First-principles data

[transition-state theory on r2SCAN+rVV10 (no better than guessing on published processes)] bare Mo(110) versus α-cristobalite SiO2(101) with 4.9 single silanols per nm², initial uptake of Mo(CO)6 with no inhibitor, precursor at 10 Pa (remark: this method missed its lab check on sticking probabilities; first steps on ideal surfaces, not a film's selectivity; this approach missed its lab check on selectivity; uptake on Mo(110) may be too high): log10(r(Mo(110))/r(hydroxylated cristobalite)) at 150 °C = 13.9, log10(r(Mo(110))/r(hydroxylated cristobalite)) at 250 °C = 11.9, log10(r(Mo(110))/r(hydroxylated cristobalite)) at 350 °C = 10.6